Calculated properties

Q: What does harmonic transition-state theory on optB88-vdW//rev-vdW-DF2 give for the surface reaction cyclo[CH(SiI2)CHCHCHCH](ads) → Cp(ads) + SiI2(ads) on Si-terminated TiSi(210) (b < c < a setting) (remark: the same calculation in rev-vdW-DF2 missed its lab check on barriers; a bond is so stretched that an adsorbate may be little more than its pieces; close to its periodic image, so may depend on the cell's size; the saddle is mainly another motion than the bond's breaking; further bonds break past the saddle)?
A: The common logarithm of the rate constant of the back reaction in s⁻¹ per site, at 300 °C and unit coverages is 8.0.